Simulation summary

Calculations on FePdRh in P4/nmm with MACE-MPA-0 (machine-learned potential) yield an elastic constant C44 of 95.80 GPa, a Poisson's ratio (Hill average) of 0.316, a longitudinal speed of sound in a polycrystal of 5.181 km/s, a transverse speed of sound in a polycrystal of 2.686 km/s and an elastic Debye temperature of 370.2 K. Calculations on Ta4SiC2P in P-6m2 with PET-OMat-S (machine-learned potential) yield an elastic constant C44 of 173.2 GPa, a Poisson's ratio (Hill average) of 0.271, a longitudinal speed of sound in a polycrystal of 5.529 km/s, a transverse speed of sound in a polycrystal of 3.099 km/s and an elastic Debye temperature of 428.8 K. With PET-OMAD-S (machine-learned potential), we obtain for As2Ga7N2P3 in R3m an elastic constant C44 of 39.55 GPa, a Poisson's ratio (Hill average) of 0.287, a Vickers hardness (empirical estimate) of 6.483 GPa, a longitudinal speed of sound in a polycrystal of 5.385 km/s, a transverse speed of sound in a polycrystal of 2.944 km/s and an elastic Debye temperature of 371.8 K. With DFT-HSE06, we obtain for LiZrRhSi in F-43m an elastic constant C44 of 106.6 GPa, a Poisson's ratio (Hill average) of 0.281, a longitudinal speed of sound in a polycrystal of 6.391 km/s, a transverse speed of sound in a polycrystal of 3.524 km/s and an elastic Debye temperature of 480.4 K. Calculations on CoFe3NiPd in P3m1 with EAM (force field) yield an elastic constant C44 of 52.31 GPa, a Poisson's ratio (Hill average) of 0.348, a longitudinal speed of sound in a polycrystal of 5.248 km/s, a transverse speed of sound in a polycrystal of 2.531 km/s and an elastic Debye temperature of 369.7 K. With MACE-MPA-0 (machine-learned potential), we obtain for BeCa3N2O in P4/mmm an elastic constant C44 of 37.97 GPa, a Poisson's ratio (Hill average) of 0.261, a longitudinal speed of sound in a polycrystal of 7.699 km/s, a transverse speed of sound in a polycrystal of 4.376 km/s and an elastic Debye temperature of 593.1 K. With DFT-PBEsol, we obtain for NiCo6Pt in P-6m2 an elastic constant C44 of 106.4 GPa, a Poisson's ratio (Hill average) of 0.289, a longitudinal speed of sound in a polycrystal of 5.985 km/s, a transverse speed of sound in a polycrystal of 3.260 km/s and an elastic Debye temperature of 485.5 K. Calculations on Cl5K2Ni in I4mm (on the lattice of Rb2NiCl5) with DFT-PBEsol yield an elastic constant C44 of 3.64 GPa, a largest spin moment on one atom of 0.650 μB, a Poisson's ratio (Hill average) of 0.283, a longitudinal speed of sound in a polycrystal of 2.585 km/s, a transverse speed of sound in a polycrystal of 1.421 km/s and an elastic Debye temperature of 154.6 K. Calculations on CuLaP in P63/mmc with PET-OMAD-S (machine-learned potential) yield an elastic constant C44 of 72.88 GPa, a Poisson's ratio (Hill average) of 0.186, a longitudinal speed of sound in a polycrystal of 5.371 km/s, a transverse speed of sound in a polycrystal of 3.337 km/s and an elastic Debye temperature of 408.8 K. With DFT-r2SCAN, we obtain for L12 FeNi3 an elastic constant C44 of 143.6 GPa, a largest spin moment on one atom of 3.167 μB, a Poisson's ratio (Hill average) of 0.288, a longitudinal speed of sound in a polycrystal of 6.260 km/s, a transverse speed of sound in a polycrystal of 3.417 km/s and an elastic Debye temperature of 512.6 K. Measurements on it find a C44 of 124 GPa (298 K) and an ordered moment of 2.97 μB (Cu3Au type, for Fe, ordered, neutron diffraction). Measurements on FeNi3 (phase not stated) find a Debye temperature of 400 K (calorimetric, approximate value, specific heat). Calculations on AuBa4Pd2 in R-3m with PET-OMAD-S (machine-learned potential) yield an elastic constant C44 of 15.06 GPa, a Poisson's ratio (Hill average) of 0.340, a longitudinal speed of sound in a polycrystal of 2.499 km/s, a transverse speed of sound in a polycrystal of 1.230 km/s and an elastic Debye temperature of 128.9 K. Calculations on HfSeSi in P4/nmm with PET-MAD-S 1.6 (machine-learned potential) yield an elastic constant C44 of 75.03 GPa, a Poisson's ratio (Hill average) of 0.209, a longitudinal speed of sound in a polycrystal of 4.374 km/s, a transverse speed of sound in a polycrystal of 2.652 km/s and an elastic Debye temperature of 330.2 K. Calculations on Ac2Cl2Si in P-3m1 with SevenNet-0+D3(BJ) (machine-learned potential) yield an elastic constant C44 of 28.27 GPa. With SevenNet-l3i5 (machine-learned potential), we obtain for ordered Zr0.5Ti0.5NiSi in P-4m2 (on the lattice of ZrTiPt2Si2) an elastic constant C44 of 33.32 GPa, a Poisson's ratio (Hill average) of 0.280, a longitudinal speed of sound in a polycrystal of 4.929 km/s, a transverse speed of sound in a polycrystal of 2.727 km/s and an elastic Debye temperature of 343.5 K. With MEAM (force field), we obtain for CrCo3 in I4/mmm an elastic constant C44 of 69.04 GPa, a Poisson's ratio (Hill average) of 0.352, a longitudinal speed of sound in a polycrystal of 5.714 km/s, a transverse speed of sound in a polycrystal of 2.730 km/s and an elastic Debye temperature of 409.4 K. With DFT-PBEsol, we obtain for BiKSn in P63mc an elastic constant C44 of 12.48 GPa, a Poisson's ratio (Hill average) of 0.260, a longitudinal speed of sound in a polycrystal of 2.635 km/s, a transverse speed of sound in a polycrystal of 1.501 km/s and an elastic Debye temperature of 148.0 K. Calculations on Ge2Ni7Si2 in P3m1 with MACE-MPA-0 (machine-learned potential) yield an elastic constant C44 of 37.40 GPa, a Poisson's ratio (Hill average) of 0.364, a longitudinal speed of sound in a polycrystal of 5.478 km/s, a transverse speed of sound in a polycrystal of 2.532 km/s and an elastic Debye temperature of 369.5 K. With DFT-PBEsol, we obtain for Co3CuO in Pm-3m an elastic constant C44 of 73.39 GPa, a largest spin moment on one atom of 1.276 μB, a Poisson's ratio (Hill average) of 0.315, a longitudinal speed of sound in a polycrystal of 6.335 km/s, a transverse speed of sound in a polycrystal of 3.294 km/s and an elastic Debye temperature of 505.8 K. With DFT-r2SCAN, we obtain for MgNbRu2 in Fm-3m an elastic constant C44 of 87.41 GPa, a Poisson's ratio (Hill average) of 0.308, a longitudinal speed of sound in a polycrystal of 6.057 km/s, a transverse speed of sound in a polycrystal of 3.192 km/s and an elastic Debye temperature of 429.6 K. Calculations on AgMg3Y4 in P4/mmm with PET-MAD-S 1.6 (machine-learned potential) yield an elastic constant C44 of 36.27 GPa, a Poisson's ratio (Hill average) of 0.278, a longitudinal speed of sound in a polycrystal of 4.284 km/s, a transverse speed of sound in a polycrystal of 2.377 km/s and an elastic Debye temperature of 263.8 K. Calculations on Rb4CsH5 in R-3m with SevenNet-0 (machine-learned potential) yield an elastic constant C44 of 7.41 GPa, a Poisson's ratio (Hill average) of 0.300, a longitudinal speed of sound in a polycrystal of 3.017 km/s, a transverse speed of sound in a polycrystal of 1.612 km/s and an elastic Debye temperature of 174.3 K. Calculations on Cd3Hg3SSe5 in P3m1 with DFT-PBEsol yield an elastic constant C44 of 12.11 GPa, a Poisson's ratio (Hill average) of 0.376, a longitudinal speed of sound in a polycrystal of 3.260 km/s, a transverse speed of sound in a polycrystal of 1.455 km/s and an elastic Debye temperature of 160.8 K. Calculations on YHf2N3 in I4/mmm with PET-OMAD-S (machine-learned potential) yield an elastic constant C44 of 136.5 GPa, a Poisson's ratio (Hill average) of 0.219, a longitudinal speed of sound in a polycrystal of 6.296 km/s, a transverse speed of sound in a polycrystal of 3.775 km/s and an elastic Debye temperature of 540.5 K. Calculations on CoFe5Pt in R3m with EAM (force field) yield an elastic constant C44 of 35.33 GPa, a Poisson's ratio (Hill average) of 0.379, a longitudinal speed of sound in a polycrystal of 4.181 km/s, a transverse speed of sound in a polycrystal of 1.845 km/s and an elastic Debye temperature of 271.4 K. Calculations on Hf5Os4Co in P4/mmm with MACE-MPA-0 (machine-learned potential) yield an elastic constant C44 of 92.76 GPa, a Poisson's ratio (Hill average) of 0.299, a longitudinal speed of sound in a polycrystal of 4.502 km/s, a transverse speed of sound in a polycrystal of 2.410 km/s and an elastic Debye temperature of 312.1 K. With PET-OMat-S (machine-learned potential), we obtain for Ga2Lu3RuZn3 in P-62m an elastic constant C44 of 52.16 GPa, a Poisson's ratio (Hill average) of 0.317, a longitudinal speed of sound in a polycrystal of 3.664 km/s, a transverse speed of sound in a polycrystal of 1.899 km/s and an elastic Debye temperature of 237.2 K. With PET-OMAD-S (machine-learned potential), we obtain for Cu3Ta5 in P4/mmm an elastic constant C44 of 84.21 GPa, a Poisson's ratio (Hill average) of 0.367, a longitudinal speed of sound in a polycrystal of 4.126 km/s, a transverse speed of sound in a polycrystal of 1.890 km/s and an elastic Debye temperature of 255.2 K. With Stillinger-Weber (force field), we obtain for Cd7S2Se2Te3 in R3m an elastic constant C44 of 24.76 GPa, a Poisson's ratio (Hill average) of 0.274, a longitudinal speed of sound in a polycrystal of 3.849 km/s, a transverse speed of sound in a polycrystal of 2.148 km/s and an elastic Debye temperature of 230.8 K. Calculations on MnNiS2O8 in P-3m1 with DFT-PBEsol yield an elastic constant C44 of 27.00 GPa, a largest spin moment on one atom of 4.461 μB, a Poisson's ratio (Hill average) of 0.338, a longitudinal speed of sound in a polycrystal of 6.422 km/s, a transverse speed of sound in a polycrystal of 3.181 km/s and an elastic Debye temperature of 472.4 K. Calculations on GeIr3 in Pm-3m with DFT-r2SCAN yield an elastic constant C44 of 157.6 GPa, a Poisson's ratio (Hill average) of 0.320, a longitudinal speed of sound in a polycrystal of 4.956 km/s, a transverse speed of sound in a polycrystal of 2.549 km/s and an elastic Debye temperature of 350.2 K. With PET-OMat-S (machine-learned potential), we obtain for BaPb3Pt in I4mm an elastic constant C44 of 12.64 GPa, a Poisson's ratio (Hill average) of 0.369, a longitudinal speed of sound in a polycrystal of 2.583 km/s, a transverse speed of sound in a polycrystal of 1.177 km/s and an elastic Debye temperature of 125.8 K. With MACE-MPA-0 (machine-learned potential), we obtain for Bi2Hf6P in P-62m an elastic constant C44 of 89.83 GPa, a Poisson's ratio (Hill average) of 0.294, a longitudinal speed of sound in a polycrystal of 4.072 km/s, a transverse speed of sound in a polycrystal of 2.199 km/s and an elastic Debye temperature of 264.1 K.